Calculated properties

crystal	symmetry	theory	result
C7H8BrCuNO	P-1	r²SCAN+rVV10 shifted to the HSE06 gap	refractive index at long wavelengths 1.80; electronic permittivity 3.25; refractive index at 589 nm 1.86; birefringence at long wavelengths 0.255; birefringence at 589 nm 0.306; Abbe number 18
C2H10K4N2OPbSe4	P-1	r²SCAN+rVV10 shifted to the HSE06 gap	refractive index at long wavelengths 2.04; electronic permittivity 4.15; refractive index at 589 nm 2.34; birefringence at long wavelengths 0.063; birefringence at 589 nm 0.368; onset of direct absorption at 1 per μm 2.23 eV